[r2SCAN+rVV10] methyl-functionalized amorphous SiO2 (model of SiOCH) with 2.8 Si-CH3/nm² and 1.4 OH/nm², reaction C-H* + RuO4 → C-(RuO4·H)* at a full inhibitor layer of bis(dimethylamino)dimethylsilane (bound by SiMe2(NMe2)2 + H* → SiC4H12N* + C2H7N; 0.7 per nm²), in-plane cell area 1.45 nm² (remark: not checked against measurements; one patch of a glass that a learned potential made; the slab may have a lower form): transition-state energy referenced to the reactants at infinite separation = 0.84 eV, Ea from the adsorbed state = 1.40 eV, transition-state destabilization by the inhibitor (positive if raised), inhibited minus uninhibited surface at their respective best sites = 0.06 eV, energy change of reaction from isolated reactants to adsorbed products = -0.88 eV
[DFT (r2SCAN)] a-InGaZnO4, In atom (bonded to 5 O; 2.57 Å from the defect) at interstitial H (charge +1; as a hydroxyl; nearest metals Ga at 2.4 Å, In at 2.6 Å, Ga at 2.8 Å, Ga at 2.9 Å and Zn at 3.0 Å) (remark: such values missed their lab check, which had only other elements; a learned potential made the glass; includes a lasting rearrangement of the glass): ¹¹⁵In C_Q = -278 MHz, electric-field-gradient (EFG) asymmetry η = 0.57